{"compound": "missing O atom with Cl added, near the boundary of amorphous HfO₂ on amorphous SiO₂", "system": "z = 5.5 Å into amorphous HfO₂, with z = 0 at interface 1", "method": "HISS", "remark": "one site in one model; a metastable level in HSE06; includes a wider rearrangement of the stack; the same calculation in HSE06 missed its lab check", "trap energy ET − EV for the +3/+2 transition, with respect to the a-HfO₂ valence band [eV]": 1.62}
{"compound": "interstitial O near the interface of amorphous HfO2 on amorphous Al2O3", "system": "1.9 Å into the amorphous Al2O3 from interface 1, bonded to 1 Al + 2 Hf at charge +2, bonded to 2 Al + 1 Hf at charge -2", "method": "HSE", "remark": "one site in one model; a metastable level; the defect moves or rebonds away from this site; its depth differs with its charge; this method missed its lab check", "trap energy ET − EV for the 0/-1 transition, with respect to the a-HfO₂ valence band [eV]": 3.14, "Ec − E(0/-1), amorphous HfO₂ [eV]": 2.42, "trap energy ET − EV for the 0/-1 transition, with respect to the a-Al₂O₃ valence band [eV]": 3.22, "Ec − E(0/-1), amorphous Al₂O₃ [eV]": 2.22}